DFT results

DyNiBi (F-43m), Dy vacancy / r2SCAN with HSE06 band edges (remark: further charges may be stable; 4f levels left out) / transition level above valence band (-2/-3) 0.11 eV / transition level below conduction band (-2/-3) 0.20 eV